Simulation summary

| formula | space group | method | Hf 5d projected DOS at the Fermi level (states/eV per Hf atom) | Pt 5d projected DOS at the Fermi level (states/eV per Pt atom) |
|---|---|---|---|---|
| trigonal Mg2HfPt3 intermetallic | P-3m1 | r2SCAN | 0.79 | 0.27 |